First-principles data

With r²SCAN, we obtain for La4HfTi3O14 [R-3m] (remark: doubtful) a mean electron mass of 1.11 m_e.
With LAK, we obtain for a nanosheet of yttrium chloride (YCl3) [C2/m] (2 layers) (remark: doubtful) a mean electron mass of 1.37 m_e.
Calculations on a nanosheet of In3Al3Se4Te2 with r2SCAN+rVV10 yield a mean electron mass of 0.29 m_e.
Calculations on a nanosheet of ordered WS0.5Se1.5 [C2/m] (1 layer) with GLLB-SC yield a mean electron mass of 0.33 m_e.
With WC, we obtain for ScInGa2O6 [R3] a mean electron mass of 0.28 m_e.
Calculations on Zn3GaBN4 [Cc] with PBEsol yield a mean electron mass of 0.26 m_e.
Calculations on ordered AlS0.5Se0.5 [P-6m2] with LDA yield a mean electron mass of 0.49 m_e.
With PBEsol, we obtain for HfNiSi [F-43m] a mean electron mass of 0.62 m_e.
Calculations on PbSnO2Cl2 [Pc] with optB88-vdW yield a mean electron mass of 0.86 m_e.
Calculations on pyrite-type magnesium ditelluride with PBEsol yield a mean electron mass of 0.41 m_e.
Calculations on Rb4SrMgZn2F12 [I4/mmm] with PBE+D4 yield a mean electron mass of 0.57 m_e.
Calculations on boron nitride (BN) [Fmm2] with GLLB-SC yield a mean electron mass of 0.52 m_e.
Calculations on a nanosheet of Sn2Ge2SeS7 with SCAN yield a mean electron mass of 0.41 m_e.
With LDA, we obtain for ordered ZnS0.8Te0.2 [I-4m2] a mean electron mass of 0.15 m_e.
With PBEsol, we obtain for Cs2AgInCl2F4 [I4/mmm] a mean electron mass of 0.45 m_e.
With PBEsol, we obtain for Cd5ZnSe3Te3 [Cm] a mean electron mass of 0.05 m_e.